Calculated properties

formula	space group	case	theory	result
HfZr3N4	C2/m	-	DFT (r2SCAN)	a 10.72 Å; lattice parameter b 3.227 Å; lattice parameter c 5.601 Å; lattice parameter β (conventional cell) 100.0 degrees
WV3SeTe7	Cm	neutral missing Te atom (site 5 of 7), 36-atom cell	r2SCAN+rVV10	N(E) within ~0.4 eV of EF 0.294 states/eV per atom; spin polarisation near the Fermi level 43.32 %; total spin magnetic moment of the cell 11.01 μ_B; highest spin magnetic moment among all atomic sites 1.833 μ_B
open-framework Si (Si24)	Cmcm	Mg substituting for Si (site 3 of 3), 1 in 60	DFT (r2SCAN)	a 3.799 Å; lattice parameter b 10.76 Å; lattice parameter c 12.86 Å; ⟨d⟩ from the doped site to its 4 NNs 2.536 Å; relative variation of the volume per atom 0.973 %
SrPuO4	R-3m	(11-20) surface plane, 5.8 Å film	MACE-MPA-0 (machine-learned potential)	surface energy per unit area 0.67 J m⁻²